{"formula": "t-ZrO2:Gd (P42/nmc) with 6.25% Gd on the cation sublattice and 1.56% charge-compensating V_O on the O sublattice", "case": "on a (001) polar-phase template at 0% epitaxial strain, in its own energetically favored orientation, one Zr30Gd2O63 quasirandom configuration", "xc": "r²SCAN+rVV10", "mean Bader charge on Gd atoms [e]": 2.22, "mean Bader charge on Zr atoms [e]": 2.69, "mean Bader charge on O atoms [e]": -1.35}